First-principles data

crystal; space group; functional; remark; highest zone-center phonon frequency [cm⁻¹]
Mg5PtRh4; P4/mmm; PET-MAD-S 1.6 (machine-learned potential); without LO-TO splitting; 342
TiNbVIr; F-43m; MACE-MPA-0 (machine-learned potential); without LO-TO splitting; 227
Ag2GeTe3; Cmc21; GGA-PBEsol; without LO-TO splitting; 228
ScSnTe; P4/nmm; GGA-PBEsol; without LO-TO splitting; 200
CdPb5S6; C2/m; DFT-LDA; without LO-TO splitting; 251
TaWMo2P4; P3m1; GGA-PBEsol; without LO-TO splitting; 449
CaIrRuSi2; I-4m2; PET-OMat-S (machine-learned potential); without LO-TO splitting; 392
Mo4NbTa2W2; C2/m; PET-OMat-S (machine-learned potential); without LO-TO splitting; 250
PdPtZr6; I4/mmm; GGA-PBEsol; without LO-TO splitting; 218
Ti4NbGe3; I4/mcm; PET-MAD-S 1.6 (machine-learned potential); without LO-TO splitting; 297
Co3GeHf2; P63/mmc; GGA-PBEsol; without LO-TO splitting; 333
GaRu4Ti5; P4/mmm; PET-OMat-S (machine-learned potential); without LO-TO splitting; 345
Cr5Ir; P4/mmm; SevenNet-l3i5 (machine-learned potential); without LO-TO splitting; 248
MoZnInF6; P312; GGA-PBEsol; without LO-TO splitting; 484
AlInSe2; I4/mcm; GGA-PBEsol; without LO-TO splitting; 424
Al2As2GaP; Immm; PET-OMAD-S (machine-learned potential); without LO-TO splitting; 288
AsHSr; P21/m; PET-OMat-S (machine-learned potential); without LO-TO splitting; 1884
Co4Fe3; I4/mmm; GGA-PBEsol; without LO-TO splitting; 303
In2IrZn; P63/mmc; MACE-MPA-0 (machine-learned potential); without LO-TO splitting; 185
CIrV2; P63/mmc; GGA-PBEsol; without LO-TO splitting; 738
Pd3Cu2; P4/mmm; EAM (force field); without LO-TO splitting; 237
In2NSc6; Fm-3m; GGA-PBEsol; without LO-TO splitting; 483
Mg2ZrO4; C2/m; MACE-MPA-0 (machine-learned potential); without LO-TO splitting; 672
MgNiSi; Pnma; MACE-MPA-0 (machine-learned potential); without LO-TO splitting; 338